Q: What does HSE06 hybrid DFT give for BaMn(SO4)2 (P321)?
A: The calculated smallest direct gap is 6.59 eV.

Q: What does HSE06 hybrid DFT give for RbNiInCl6 (P312)?
A: The calculated smallest direct gap is 5.00 eV.

Q: What does HSE06 hybrid DFT give for C$_{18}$H$_{17}$BrOTi (P-1, No. 2)?
A: The calculated smallest direct gap is 3.44 eV and the calculated SOC-corrected band gap is 3.40 eV.

Q: What does HSE06 hybrid DFT give for BiSbO$_{3}$ (Pnnm, No. 58)?
A: The calculated smallest direct gap is 3.80 eV, the calculated SOC-corrected band gap is 3.48 eV and the calculated lowest direct energy gap with spin–orbit effects is 3.50 eV.

Q: What does HSE06 hybrid DFT give for K2U2MoO10 (P21/c)?
A: The calculated smallest direct gap is 3.73 eV, the calculated SOC-corrected band gap is 3.22 eV and the calculated lowest direct energy gap with spin–orbit effects is 3.22 eV.

Task: estimate the HSE06 hybrid DFT result for C8H8N2 (P212121).
Answer: calculated smallest direct gap 3.85 eV and calculated SOC-corrected band gap 3.85 eV

Task: estimate the HSE06 hybrid DFT result for PdPm$_{2}$RaO$_{5}$ (P4/mbm, No. 127) (remark: 4f levels left out).
Answer: calculated smallest direct gap 4.06 eV, calculated SOC-corrected band gap 3.94 eV and calculated lowest direct energy gap with spin–orbit effects 4.04 eV

Task: estimate the HSE06 hybrid DFT result for Zr2RuPtBi2 (I-42d).
Answer: calculated smallest direct gap 1.18 eV, calculated SOC-corrected band gap 1.09 eV and calculated lowest direct energy gap with spin–orbit effects 1.09 eV